Simulation summary

[DFT (LDA)] As2O3, Si substituting for As (site 2 of 2) in a sheet, 1 in 8 (remark: doubtful): E_vac − E_VBM = 4.80 eV
[DFT-HSE06] chalcopyrite AgGaSe2 (I-42d), Te substituting for Ag, 1 in 8: calculated max. energy gap near EF = 0.405 eV, calculated highest occupied to lowest unoccupied eigenvalue gap = 0.000 eV; vs experiment: undoped AgGaSe2 (chalcopyrite, I-42d): band gap 1.8 eV (298 K)
[DFT-r2SCAN] InHf2C MAX phase, neutral C monovacancy, 32-atom cell, from the pure elements: E_f = 3.82 eV
[PET-OMat-S (machine-learned potential)] Al3Cu7Pd2 (Imm2): K0 = 142 GPa
[MACE-MPA-0+D3(BJ) (machine-learned potential)] BiInPt2Ti2 (I-42d): K0 = 131 GPa
[MACE-MPA-0+D3(BJ) (machine-learned potential)] PtSn2S6 (C2/m), S-site Br (next to 1 Pt and 2 Sn), 1 in 18: energy of substitution = -0.07 eV
[r²SCAN+D4] (10-11)-oriented In6Ag7 surface (R-3m), 9.6 Å film: E_vac − EF = 4.24 eV
[PET-OMat-S (machine-learned potential)] PtRuZr2Ge2 (Pmc2_1): formation energy per atom = -0.86 eV per atom